Simulation summary

At the GGA-PBEsol level, the (010) surface of VTaSe4 in Cmmm (8.9 Å film) shows a theoretical band gap of 0.0 eV.